WC+SOC gives TiC (Immm) (cell parameters taken from TiB) a density of electronic states g(E) within roughly 0.4 eV on either side of the Fermi level of 0.168 states/eV per atom.
PBEsol gives AgCoB2 (Amm2) a density of 7.986 g/cm3, a nearest-neighbor distance averaged over all atoms of 1.918 Å, a lattice parameter a of 2.978 Å, a b lattice parameter of 3.038 Å, a cell length c of 8.659 Å and a mean radius of the first coordination shell around the silver site of 2.280 Å.
PBEsol gives GaIn2BAs4 (I-4) (biaxially strained by +2% in the (100) plane) a mean atomic volume of 22.8 A^3/atom.
Measurements on Mo (bc cubic, Im-3m) find a density of 10.2 g/cm³ (293 K). PBEsol predicts that hcp Mo has a density of 10.22 g/cm3, a nearest-neighbor distance averaged over all atoms of 2.732 Å, a lattice parameter a of 2.732 Å, a cell length c of 4.822 Å and a minimum distance from Mo to any other atom of 2.732 Å.
PBEsol gives MoRu4NbC6 (P-6m2) (under uniaxial strain of +3% in the [0001] direction) a ⟨ε_⊥⟩ of -0.806 %.
PBEsol gives Zr2CN (R-3m) (biaxially strained by -0.75% in the (0001) plane) a mean atomic volume of 12.2 A^3/atom.
PBEsol gives K2SbNbO6 (Fm-3m) a formation enthalpy of -2.14 eV/atom.
r²SCAN gives Ga3In5Ir4 (P-43m) a formation enthalpy of -0.28 eV/atom.